First-principles data

Q: What does r2SCAN meta-GGA give for 1T-GeS2 [P-3m1] (remark: doubtful: it includes the strain energy of another functional's geometry)?
A: The energy relative to the P42/nmc phase is 98.13 meV per atom.

Task: estimate the GGA-PBEsol result for rutile-type ZrO2.
Answer: energy relative to the P42/nmc phase 49.77 meV per atom

Task: estimate the DFT-LDA result for baddeleyite-type HfO2 (remark: doubtful: it includes the strain energy of another functional's geometry).
Answer: energy relative to the P42/nmc phase -35.08 meV per atom

Task: estimate the r2SCAN meta-GGA result for ZrS2 [Pca2_1].
Answer: energy relative to the P42/nmc phase -133.9 meV per atom

Q: What does PET-MAD-S 1.6 (machine-learned potential) give for HfS2 [P21/c]?
A: The energy relative to the P42/nmc phase is -189.9 meV per atom.

Task: estimate the SCAN result for ZrSe2 [Fm-3m] (remark: doubtful: it includes the strain energy of another functional's geometry).
Answer: energy relative to the P42/nmc phase 73.98 meV per atom

Task: estimate the Buckingham (force field) result for rutile TiO2 [P4_2/mnm].
Answer: energy relative to the P42/nmc phase -165.6 meV per atom